First-principles data

* CoRhTi₄ (P4/mmm): SevenNet-l3i5 (machine-learned potential) (remark: without LO-TO splitting) highest-frequency Γ mode without LO–TO splitting 274 cm⁻¹
* Cs2PbF6 (P-3m1), (10-10) surface, 11.1 Å film: r2SCAN+SOC E_surf 0.2 J m⁻²
* AuCu5Sn6 (P-31m), (11-20) surface, 10.8 Å film: r2SCAN electron work function 4.5 eV
* Mg2Cd3Se2Te3 (Imm2): PBEsol calculated maximum bandgap in the neighbourhood of the Fermi energy 1.025 eV, calculated ε(lowest unoccupied) − ε(highest occupied) 1.025 eV
* Ag₂LaO₄ (I4₁/a), neutral interstitial O, 28-atom host supercell: LDA density of states within about 0.4 eV of the Fermi energy 0.403 states/eV per atom
* tetradymite-type Sb2SeTe2 (R-3m), Cl substituting for Te, 1 in 14: r2SCAN+D3(BJ) length of lattice vector a 4.233 Å, lattice constant c 30.04 Å, average of the 3 shortest interatomic distances from the doping site 2.993 Å, lattice volume change on a per-atom basis -0.077 %
* Sn₆Rh₄Ba(0 0 1) (I4̄2m), 4.8 Å thick film: HSE06 calculated bandgap energy 0.0 eV
* PdMgCa(0 1 0) (Pnma), 8.6 Å thick film: PBEsol (remark: doubtful) density of states within about 0.2 eV of the Fermi energy 0.482 states/eV per atom
* L12 titanium trialuminide(1 1 1) (Pm3̄m), 11.4 Å thick film: MS-PBEl electron work function 4.3 eV
* VAgK₂Cl₆(101̄0) (P3̄m1), 5.9 Å thick film: r2SCAN magnetic moment 0.2 μ_B/atom
* RuV₂Ta(1 1 0) (F4̄3m), 8.6 Å thick film: HSE06 calculated bandgap energy 0.0 eV
* orthorhombic SnTi₃(0 1 0), 15.6 Å thick film: HSE06 calculated bandgap energy 0.0 eV
* Pt₅RuTi₂ (Pbam), neutral antisite Pt on the Ru sublattice, 32-atom supercell, elemental reference states: PBEsol E_form -0.5 eV
* LaIrZn, (11-20) film, about 11 Å thick, with Pt for the outermost Ir: optB88-vdW density of states within about 0.2 eV of the Fermi energy 0.681 states/eV per atom
* NaLi3H4Se4 (P2): HSE06 enthalpy of formation -0.7 eV per atom
* Cu₂RhBa₂ (R3̄m), Fe atom occupying a Cu lattice site, 1 in every 14 substituted: r2SCAN (remark: doubtful: the cells may be in different spin or electronic states, so their differences needn't come from the stated change) density of states within about 0.4 eV of the Fermi energy 0.687 states/eV per atom, total magnetic moment per cell 4.363 μB
* Ga₂BP₃ (Cm): PBEsol enthalpy of formation -0.3 eV per atom
* Hf₄O, film with its surfaces parallel to the (010) planes, approx. thickness 14 Å, Ti instead of the outermost Hf: HSE06 magnetic moment 0.3 μ_B/atom
* YRuO3 (Pnma), (100) surface, 11.6 Å film: vdW-DF-C09 density of states within about 0.2 eV of the Fermi energy 0.776 states/eV per atom, spin polarization near the Fermi level -10.53 %, highest spin magnetic moment among all atomic sites 0.195 μB
* ordered ZrTiGe₀.₅Si₀.₅ (P4mm), Ga atom occupying a Si lattice site, 1 in every 4 substituted: HSE06 density of states within about 0.4 eV of the Fermi energy 0.650 states/eV per atom
* Sc₂YTe₄, film with its surfaces parallel to the (001) planes, slab thickness of about 13 Å, indexed in the ordered cell, Te atoms nearest the surface replaced with Se: PBEsol avg. NN distance rNN 2.710 Å, out-of-plane distance between the outermost atoms 11.77 Å, nearest-neighbour distance from a substitution site to the rest of the slab 2.424 Å
* ordered Cs₀.₂₅Rb₀.₂₅K₀.₅Cl (P2/m), neutral antisite Rb on the Cs sublattice, 32-atom supercell, elemental reference states: r2SCAN+D3(BJ)-ATM E_form 0.0 eV
* ordered Ga₀.₇₅Al₀.₂₅Te₀.₂₅Se₀.₇₅ (P3m1), Sb atom occupying a Te lattice site (next to 3 Al), 1 in every 6 substituted: r2SCAN+D3(BJ) energy of substitution 1.7 eV
* W₂Ta₃N₅ (Amm2): PBEsol density of states within about 0.4 eV of the Fermi energy 0.343 states/eV per atom
* Au4In (I4/m): TM density of states within about 0.2 eV of the Fermi energy 0.297 states/eV per atom
* Pt4Ni5 (C2/m), (110) surface, 10.0 Å film: r2SCAN density of states within about 0.2 eV of the Fermi energy 0.873 states/eV per atom, spin polarization near the Fermi level -65.52 %, highest spin magnetic moment among all atomic sites 1.092 μB
* ZnCaBaAs₂(1 1 0) (Cmc2₁), 16.7 Å thick film: HSEsol ionization potential 3.1 eV
* Al₄CuRh₃ (Pmmm), Li atom occupying a Cu lattice site, 1 in every 4 substituted: HSE06 energy of substitution -0.1 eV
* MnZn₂AgS₄ (I4̄2m): HSE06 density of states within about 0.4 eV of the Fermi energy 0.228 states/eV per atom, spin polarization near the Fermi level 98.13 %, highest spin magnetic moment among all atomic sites 4.271 μB
* Cu₃MoTe₄ (P4̄3m): LDA density of states within about 0.4 eV of the Fermi energy 0.709 states/eV per atom
* Sc2Ti2N3 (P-1): LDA density of states within about 0.4 eV of the Fermi energy 0.415 states/eV per atom
* GaCu₃Y₂Ge₄ (P4̄m2), neutral vacant Ge site (site 2 of 3), 30-atom supercell, elemental reference states: rev-vdW-DF2 (remark: doubtful: it includes the strain energy of another functional's geometry) E_form 0.5 eV